Calculated properties

1. tetragonal Rb$_{2}$N$_{3}$I in P4/mbm, (100) surface plane, 9.3 Å film: DFT-PBEsol specific surface energy 0.2 J m⁻²
2. Co4ZnGa3 in R-3m, (10-10) surface, 5.8 Å film: DFT-PBEsol specific surface energy 2.3 J m⁻²
3. rock-salt BaPo, (110) surface plane, 7.5 Å film: DFT-HSE06 specific surface energy 0.5 J m⁻²
4. cubic Rh$_{3}$Ti in Pm$\bar{3}$m, (111) surface plane, 11.0 Å film: HSEsol (remark: doubtful: it includes the strain energy of another functional's geometry) specific surface energy 2.6 J m⁻²
5. hexagonal Zn$_{3}$Se$_{2}$Te in P6$_{3}$mc, (10$\bar{1}$0) surface plane, 10.6 Å film: DFT-PBEsol specific surface energy 0.3 J m⁻²
6. tetragonal AuCs$_{5}$Br$_{4}$ in I4/mmm, (110) surface plane, 14.4 Å film: SCAN+rVV10 (remark: doubtful: it includes the strain energy of another functional's geometry) specific surface energy 0.1 J m⁻²
7. hexagonal AlTi$_{2}$ in P6$_{3}$/mmc, (10$\bar{1}$0) surface plane, 7.8 Å film: PET-OMat-S (machine-learned potential) specific surface energy 2.1 J m⁻²
8. AuAl in P4/nmm, (001) surface, 10.5 Å film: DFT-PBEsol specific surface energy 1.0 J m⁻²
9. Pt2PdNi3 in P3m1, (11-20) surface, 8.0 Å film: WC (remark: doubtful: it includes the strain energy of another functional's geometry) specific surface energy 2.4 J m⁻²
10. monoclinic NiRb$_{4}$O$_{4}$ in C2/m, (010) surface plane, 6.3 Å film: DFT-PBEsol specific surface energy 0.4 J m⁻²
11. cubic CuV$_{4}$Te$_{8}$ in F$\bar{4}$3m, (001) surface plane, 10.7 Å film: DFT-PBEsol specific surface energy 0.4 J m⁻²
12. hexagonal Cr$_{2}$W in P6$_{3}$/mmc, (10$\bar{1}$0) surface plane, 12.4 Å film: r²SCAN+rVV10 specific surface energy 3.8 J m⁻²
13. rhombohedral SnGeSeTe in R3m, (010) surface plane, 10.4 Å film: DFT (LDA) (remark: doubtful: it includes the strain energy of another functional's geometry) specific surface energy 0.5 J m⁻²
14. orthorhombic CuAgLa$_{2}$ in Pmn2$_{1}$, (100) surface plane, 9.4 Å film: BLYP (remark: doubtful: it includes the strain energy of another functional's geometry) specific surface energy 0.8 J m⁻²
15. hexagonal Co$_{2}$La in P6/mmm, (11$\bar{2}$0) surface plane, 5.8 Å film: HISS (remark: doubtful: it includes the strain energy of another functional's geometry) specific surface energy 0.5 J m⁻²
16. hexagonal Mo$_{2}$TaCN$_{2}$ in P$\bar{6}$m2, (11$\bar{2}$0) surface plane, 4.3 Å film: r²SCAN+SOC (remark: doubtful: it includes the strain energy of another functional's geometry) specific surface energy 3.2 J m⁻²